DFT results

r2SCAN + SOC predicts that PtBe5 (F-43m) (remark: The undoped crystal's own electrons and holes change the coefficient by 10 μV/K or more up to 10¹⁹ per cm³ at 300 K, up to 10²⁰ at 600 K and up to 10²⁰ at 900 K, and the second set's often at heavier doping and lower temperature too. Those values hang on the gap, and on giving electrons and holes the same relaxation time. HSE06 gives these bands a gap of 0.31 eV) has a undoped Seebeck coefficient (300 K) of 75 μV/K, a undoped Seebeck coefficient (600 K) of 95 μV/K and a undoped Seebeck coefficient (900 K) of 79 μV/K.

r2SCAN meta-GGA gives RbGe3NbO9 (P-6c2) an electronic permittivity of 3.14, an ionic permittivity of 6.70, a refractive index of 1.77, a birefringence of 0.101, a reflectance below the gap of 0.078 and an electronic polarisability of 22.0 Å³ per formula unit.

HSE06 + SOC predicts that holes in LaSi3N5 (P212121) has a Seebeck coefficient at 300 K (doping 1e+18 per cm³) of 615 μV/K, a Seebeck coefficient at 300 K (doping 1e+19 per cm³) of 419 μV/K, a Seebeck coefficient at 300 K (doping 1e+20 per cm³) of 237 μV/K and a Seebeck coefficient at 300 K (doping 1e+21 per cm³) of 108 μV/K.

r2SCAN meta-GGA predicts that NiFeS4 (P21/c) (at T = 300 K) has a frequency below which heat is carried (50%) of 111 cm-1 and a frequency below which heat is carried (90%) of 255 cm-1.

r2SCAN + SOC gives valence-band holes in In3AsTeSe2 (Cm) (remark: The undoped crystal's own electrons and holes change the coefficient by 10 μV/K or more up to 10¹⁹ per cm³ at 900 K, and the second set's often at heavier doping and lower temperature too. Those values hang on the gap, and on giving electrons and holes the same relaxation time. r2SCAN usually makes a gap too narrow. HSE06 gives these bands a gap of 1.10 eV) a Seebeck coefficient at 600 K (doping 1e+18 per cm³) of 631 μV/K, a Seebeck coefficient at 600 K (doping 1e+19 per cm³) of 438 μV/K, a Seebeck coefficient at 600 K (doping 1e+20 per cm³) of 242 μV/K and a Seebeck coefficient at 600 K (doping 1e+21 per cm³) of 60 μV/K.

r2SCAN+rVV10 predicts that ordered Hf0.5Zr0.5S3 (Pm) has a highest phonon frequency of 543 cm-1, a highest longitudinal phonon frequency at gamma of 537 cm-1, a mean phonon frequency of 235 cm-1, a Debye temperature of the mean phonon frequency of 452 K, a widest phonon gap of 164 cm-1 and a zero point energy of 43.8 meV/atom.

r2SCAN meta-GGA gives Dy3CoGaSe7 (P63) a mean phonon frequency (Dy) of 92 cm-1, a mean phonon frequency (Co) of 129 cm-1, a mean phonon frequency (Ga) of 186 cm-1 and a mean phonon frequency (Se) of 144 cm-1.

r2SCAN meta-GGA gives LaGaTeO6 (P-31c) (at 600 K) a frequency below which heat is carried in 100 nm grains (50%) of 76 cm-1 and a frequency below which heat is carried in 100 nm grains (90%) of 279 cm-1.